Compound, Case, Functional, Remark, Result
V_Ga near the interface of HfO2 with the (110) face of GaAs, "1.1 Å into the GaAs from interface 2, the lower (110) face of GaAs against HfO2, at a site bonded to 3 As + 1 O", DFT-r2SCAN, one site in one model; one charge is only metastable; includes a wider rearrangement of the stack; the defect moves or rebonds away from this site; not converged with the cell's size; the same calculation in HSE06 missed its lab check, thermodynamic charge transition level ε(-1/-2) referenced to the GaAs valence band maximum 1.15 eV
"missing As atom near the Al2O3/GaAs(001) interface, As-terminated on the GaAs side", "3.6 Å into the GaAs from interface 1, the upper As-terminated (001) face of GaAs against Al2O3, at a site bonded to 4 Ga", HISS, one site in one model; the defect moves or rebonds away from this site; not converged with the cell's size; the same calculation in HSE06 missed its lab check, thermodynamic charge transition level ε(-1/-3) referenced to the GaAs valence band maximum 1.36 eV
single arsenic vacancy near the interface of fully strained Al0.25Ga0.75As on (001)-oriented GaAs, "3.5 Å into the GaAs from interface 1, at a site bonded to 4 Ga", HISS, one site in one model; the defect moves or rebonds away from this site; not converged with the cell's size; the same calculation in HSE06 missed its lab check, thermodynamic charge transition level ε(-1/-3) referenced to the GaAs valence band maximum 1.04 eV